Calculated properties

- Al2Cu [I4/mcm], substitutional germanium impurity at the copper site, chemical potentials bounded by the elemental phases or spontaneous vacancy formation, competing compounds not considered: optB86b-vdW on r2SCAN geometries (remark: not checked against measurements) Ge impurity formation energy in the Cu-rich limit, referenced to bulk Ge 0.99 eV, Ge impurity formation energy in the Al-rich limit, referenced to bulk Ge 0.51 eV
- amorphous phase of InGaZnO4 (3 K/ps quench), 96 O atoms, quenched structure 1, no defects: HSE06 on r2SCAN geometries (remark: such values missed their lab check; a learned potential made the glass) ¹⁷O C_Q magnitude averaged over all sites 3.80 MHz, mean oxygen-17 quadrupolar coupling magnitude C_Q for the 46 atoms with 3 metal nearest neighbours 4.95 MHz, mean oxygen-17 quadrupolar coupling magnitude C_Q for the 50 atoms with 4 metal nearest neighbours 2.74 MHz
- otherwise H-covered Si(001)-2×1, band of the antisymmetric stretch of H bonded to B and Si (mixed with the symmetric stretch of H bonded to B and Si; one mode per cell) at the reacting site after the step B2H6(g) → BH3* + BH3(g) (at the two atoms of one dimer (bare Si and bare Si)), 2.4 nm² cell: GGA-PBEsol (remark: not checked against measurements; the product may have lower forms) surface-normal component of the infrared intensity per cell 3.5 km/mol
- polar orthorhombic ZrO2 (S.G. 29, Pca21), 1.56% O site vacancies, uncompensated, film orientation: (001), biaxial strain: 0%, cell: Zr32O63: r²SCAN (remark: not checked against measurements) mean static dielectric constant at fixed strain 25.8, εzz^S (static, z along the film normal) 27.6, mean optical dielectric constant 5.25, static dielectric constant for E ∥ a (long axis), clamped cell 22.0, κ along b (static, fixed strain) 27.8, static relative permittivity εr along the polar c-axis at constant strain 27.6
- low quartz (SiO2), hydrogen interstitial neighboring a substitutional arsenic impurity at the silicon site, lowest-energy configuration for each charge state: r²SCAN (remark: not checked against measurements) P_min (q = 0), lowest principal value of the elastic dipole tensor Pij (P > 0 for expansion) 2.1 eV, second-largest principal component of the elastic dipole tensor for charge state 0 (positive if the defect expands the lattice) 5.9 eV, largest principal value of the elastic dipole tensor in charge state 0 (positive for lattice expansion) 10.3 eV
- N on O's site in amorphous In-Ga-Zn oxide (In:Ga:Zn = 10:1:1), mean over sites: r²SCAN (remark: a learned potential made the glass; not checked against measurements, and a related check on crystals missed; a single hole may be bound too weakly) defect correlation energy U_eff 0.29 eV
- Co at the Σ19 (331)[1-10] symmetric tilt grain boundary in fcc Cu, substituting for Cu 2.3 Å from the boundary plane, one solute atom per 1.11 nm²: r²SCAN (remark: this method missed its lab check) ΔE_seg (bulk Cu substitutional reference, negative = exothermic segregation) 0.02 eV
- Al3Cu2 [P-3m1], oxygen interstitial: RPBE (remark: not checked against measurements) formation energy relative to the most stable O site in the extreme Cu-rich limit, where a native defect has zero formation energy 0.83 eV, formation energy relative to the most stable O site in the extreme Al-rich limit, where a native defect has zero formation energy 1.15 eV, defect formation energy relative to the lowest-energy O site, with chemical potentials halfway between their extremes 0.99 eV
- interstitial F near the interface of amorphous HfO2 on amorphous InGa3Zn2O8, 0.1 Å into the amorphous HfO2 from interface 1, bonded to 1 Hf + 1 Zn at charge +1, bonded to 2 Hf + 1 Zn at charge -1: HSE (remark: one site in one model) net magnetic moment (spin only) in charge state -1 0.00 μB, shortest bond length of the F atom, to Zn, charge state -1 2.103 Å, q_IAO(F), charge state -1 -0.63 e
- wurtzite ZnO with Li on 4.17% of the cation sites and Ga on 4.17% of the cation sites, stress-free, one quasi-random Zn44Li2Ga2O48 cell: DFT-LDA (remark: not checked against measurements) a-axis length 3.182 Å, unit-cell dimension along the c axis 5.138 Å
- 4H-SiC(0001) with single-bilayer steps and hydrogen passivation everywhere but the reaction site, reaction SiH3* → SiH3(g) (desorption of a radical) at a surface C atom at a step's edge, H on an adjacent C, 2.62 nm² surface cell: rev-vdW-DF2//r2SCAN+rVV10 (remark: not checked against measurements) desorption energy (E_des) 3.40 eV
- wurtzite AlN with Zn on 16.7% of the cation sites and Ti on 16.7% of the cation sites, stress-free, one quasi-random Al32Zn8Ti8N48 cell: DFT-LDA basal-plane static dielectric constant at fixed strain 10.34, static dielectric constant parallel to c at constant strain, ε∥^S 12.98
- the gas-phase ligand exchange Rh(CH2CHCH2)(CO)2 + Al(CH3)3 → Rh(CH3)(CO)2 + Al(CH2CHCH2)(CH3)2: ωB97M-V//ωB97X-D3(BJ) (remark: not checked against measurements) relative enthalpy ΔH of the singlet TS in step 1 of 2 at 298 K (separated reactants as zero) 27.4 kJ mol⁻¹
- gas-phase dissociation HfH(NMe2)2⁺ → Hf(NMe2)2 + H⁺: ωB97M-V//ωB97X-D3(BJ) (remark: not checked against measurements) dissociation energy at 0 K 10.68 eV
- gas-phase reaction Mo(NEtMe)5 → Mo(NHMe)(NEtMe)4 + C2H4: PBE0-D3(BJ) imaginary frequency of the transition state (absolute value) 1073 1/cm, C-H distance of the breaking bond at the TS 1.675 Å, N-C distance of the breaking bond at the TS 1.565 Å, transition-state N-H bond length (bond being formed) 1.150 Å
- H2O⁺ + In + 2e⁻ fragmentation channel of gas-phase In(OH2) under electron ionization: ωB97M-V//ωB97X-D3(BJ) (remark: not checked against measurements) thermodynamic threshold (T = 0 K) 12.59 eV
- the reaction Rh(EtCp)(chd)* + O* → Rh(chd)* + cyclo[C(CH2CH3)(O)CHCHCHCH]* on Rh(111), chd: 1,3-cyclohexadiene: r2SCAN+rVV10//rev-vdW-DF2 (remark: this method puts whole depositions too far uphill; the slab's lower magnetic state isn't used) reaction energy E_rxn, non-interacting separate adsorbates -1.04 eV
- single H2O molecule on free-standing 1L h-BN with a triangular N-centred four-atom vacancy whose 6 edge atoms are replaced by O: rev-vdW-DF2 on r2SCAN+rVV10 geometries (remark: r2SCAN+rVV10 missed its lab check on the few such cases measured; partly strain, at r2SCAN+rVV10's lattice constant) potential energy at the permeation saddle point relative to infinite gas–sheet separation 0.52 eV, activation energy for permeation from the physisorbed state 0.90 eV
- O dangling bond (backed by two Hf) with F in place of the O near the interface of amorphous HfO2 on monolayer WSe2, 1.1 Å into the a-HfO2 from interface 1: HISS (remark: one site in one model; not checked against measurements) passivation reaction energy (negative if exothermic) exchanging atoms with F2 molecules and O2 molecules (Fermi level at mid-gap of monolayer WSe2) -1.52 eV
- elementary step cyclo[C(CHCH)CCCHCH]* + O* -> cyclo[C(CHC)CCCHCH]* + OH* on the Ru(10-15) surface: r2SCAN+rVV10//rev-vdW-DF2 (remark: the same calculation in rev-vdW-DF2 missed its lab check) E_act vs. separately adsorbed reactants 1.57 eV
- a-HfO2 (6.7 OH/nm²), O atom (bonded to Mo; accepting an H bond from O) of intact adsorbed MoO2Cl2, surface coverage 0.84 nm⁻²: HSE06 ΔSCF on r2SCAN+rVV10 geometries (remark: its lab check passed, but had no case like this; one small patch, and a learned potential made the glass; less sure, as electrons probably drifted into a level that the hole pulls down) EB(O 1s) (adsorbate-free surface E_vac = 0, calibrated to one experimental line) 535.80 eV, O 1s binding energy shift relative to the substrate peak 1.45 eV
- As_2O≡Ga• centre near the interface of Al2O3 on Ga-terminated GaAs(001), 0.5 Å into the GaAs from interface 2, the lower cation-terminated (001) face of GaAs against Al2O3, total charge 0, reaction: Ga-H → bare Ga + H in a nearby bond: HISS + transition-state theory with a kT/h prefactor (remark: one path at one site in one model; not checked against measurements) lg(kf/s⁻¹), ZPE-corrected, at 125 °C -22.2, lg(kf/s⁻¹), ZPE-corrected, at 400 °C -7.6, log10 of the backward rate constant in s⁻¹, including ZPE correction, at 125 °C 10.0, log10 of the backward rate constant in s⁻¹, including ZPE correction, at 400 °C 11.4
- the gas-phase reaction Cu(NEt2) → CuH + EtN=CHMe: PBE0-D3(BJ) (remark: not checked against measurements) single-step enthalpy barrier at 298 K 137.0 kJ mol⁻¹, single-step entropy of activation, ΔS‡, at 298 K and 1 bar -2 J/(mol K)
- gas-phase ion-pair formation e⁻ + GeMe3(NC4H8) → GeMe3⁻ + NC4H8⁺ (rearranged) + e⁻, ligand: pyrrolidino: r2SCAN-D4//ωB97X-D3(BJ) (remark: not checked against measurements) thermodynamic threshold (T = 0 K) 7.18 eV
- a-Al2O3 (7.2 OH/nm²), tetrakis(dimethylamido)hafnium adsorbed on a full inhibitor layer of acetic acid (bound by AcOH + OH* → C2H3O2* + H2O; 5.4 per nm²), at a gas pressure of 10 Pa, in a 1.11 nm² simulation cell: transition-state theory on rev-vdW-DF2//r2SCAN+rVV10 (remark: not checked against measurements; one patch of a glass that a learned potential made; the reference layer relaxed to a lower form; the slab has a lower form; with estimated vibrations) log10 of the fractional coverage of physisorbed or chemisorbed intact molecules in equilibrium with the gas at 250 °C, not counting reactions -11.4
- gas-phase dissociation ZnEt(OSiH3)⁺ → ZnEt + SiH3O⁺ (rearranged): ωB97M-V//ωB97X-D3(BJ) (remark: not checked against measurements) dissociation energy at 0 K 1.26 eV
- CoSi [P213], neutral vacant cobalt site, with pure cobalt as the reservoir for the removed atom: r2SCAN+rVV10 on rescaled r2SCAN geometries (remark: not checked against measurements) defect formation enthalpy ΔHf 1.32 eV
- gas-phase dissociation TiF3(NMe2) → TiF2(NMe2) + F: ωB97M-V//ωB97X-D3(BJ) (remark: not checked against measurements) bond dissociation energy D_0 5.72 eV
- unsupported (110) nanosheet of 5 cation layers taken from cubic rock-salt ZnO (Fm-3m), before adsorption: PBEsol on r2SCAN+rVV10 geometries (remark: not checked against measurements) energy of the crystal that it was cut from relative to the bulk wurtzite (P63mc) phase 226.5 meV per cation
- Mo (110), bare, trimethylgallium adsorbed on a full inhibitor layer of aniline (bound by aniline → C6H6N* + ½ H2; 2.6 per nm²), less one molecule per cell,, 1.54 nm² periodic slab model: r2SCAN+rVV10 shortest distance from the molecule's Ga to the surface's Mo 2.70 Å, precursor Ga height relative to the top of the undisturbed layer (highest heavy atom) -0.1 Å, sum of the Bader net atomic charges over the adsorbed molecule -0.69 e
- aqueous Si–N bond cleavage in Si(NH2)F2-N(SiH3)2 (Si3N4 cluster model) by H2O with the assistance of H3PO4, explicit solvation by 3 further H2O, 1 mol dm⁻³ etchant, by an associative mechanism: ωB97M-V/SMD//B3LYP-D4 (remark: this method missed its lab check; probably overstates the barrier, as another protonated group would leave first; ωB97M-V's Si-N barriers are far below those from measured etch rates) gas-phase electronic contribution to ΔG‡ at 25 °C 132.7 kJ mol⁻¹, ΔΔG‡_solv (continuum model, 25 °C) -51.4 kJ mol⁻¹, ZPE part of the Gibbs barrier (25 °C) -13.6 kJ mol⁻¹, thermal enthalpy term in the activation free energy at 25 °C 0.9 kJ mol⁻¹, ΔG‡ − ΔH‡ at 25 °C (entropic term, −TΔS‡) -3.7 kJ mol⁻¹
- gas-phase dissociative electron attachment e⁻ + InCpMe → InMe⁻ + Cp: PBE0-D3(BJ)//ωB97X-D3(BJ) (remark: not checked against measurements) thermodynamic threshold (T = 0 K) 0.99 eV